Computed values

formula	system	method	remark	energy of the heaped or upright form less the flat-lying form [eV]
a 3-atom Ti cluster on monolayer h-BN	unreacted with the surface	r2SCAN+rVV10	this method missed its lab check	1.25
a 5-atom Ag cluster on Ru(0001)	unreacted with the surface	r2SCAN+rVV10	this method missed its lab check; the program warned about an electronic state	0.73
a 5-atom Ru cluster on Mo(110)	unreacted with the surface	DFT-PBEsol	the same calculation in r2SCAN+rVV10 missed its lab check	1.75
Pt6 cluster on Co(0001)	unreacted with the surface	RPBE	the same calculation in r2SCAN+rVV10 missed its lab check; a larger cell may hold a lower, longer shape	1.30
cluster of 2 Ir atoms on the bare (010) surface of α-MoO3	unreacted with the surface	rev-vdW-DF2	the same calculation in r2SCAN+rVV10 missed its lab check; an atom lies within the surface	1.80
a 6-atom Sb cluster on bare TiN(100)	unreacted with the surface	r2SCAN+rVV10	this method missed its lab check	-0.15
4-atom Ta cluster on bare θ-TaN(0001), ending in Ta	unreacted with the surface	RPBE	the same calculation in r2SCAN+rVV10 missed its lab check	1.44
Sb cluster with 3 atoms on H-covered Si(111), at one H per top Si atom	unreacted with the surface	r2SCAN+rVV10	this method missed its lab check; rests on an intact structure that is metastable against reacting with the surface	0.04
Ru_6 on bare wz-ZnO(10-10)	unreacted with the surface	r2SCAN+rVV10	this method missed its lab check; the flat form isn't level	-0.56
a 3-atom Au cluster on Ta(110)	unreacted with the surface	RPBE	the same calculation in r2SCAN+rVV10 missed its lab check	1.49
adsorbed ruthenium cluster of 4 atoms on single-layer MoS2	unreacted with the surface	r2SCAN+rVV10	this method missed its lab check	-1.02
W_5 cluster adsorbed on W(110)	unreacted with the surface	r2SCAN+rVV10	this method missed its lab check	1.80
aluminum cluster (n = 4) on a bare GaAs(110) substrate	unreacted with the surface	HSE06+D3(BJ)//r2SCAN+rVV10	the same calculation in r2SCAN+rVV10 missed its lab check; may include a change of the surface itself; the program warned about an electronic state; the flat form isn't level	0.01
W_2 cluster on α-cristobalite SiO2(101) with 4.9 Si-CH3 groups per nm²	unreacted with the surface	HSE06+D3(BJ)//r2SCAN+rVV10	the same calculation in r2SCAN+rVV10 missed its lab check	-0.09
4-atom Sb cluster on clean W2N(001) in the tetragonal β-Mo2N structure type	unreacted with the surface	RPBE	the same calculation in r2SCAN+rVV10 missed its lab check; the surface is metastable, as it has a lower form	2.51
a 5-atom Ir cluster on Pt(111)	unreacted with the surface	r2SCAN+rVV10	this method missed its lab check; includes a change of the slab's own moment; the program warned about an electronic state	0.43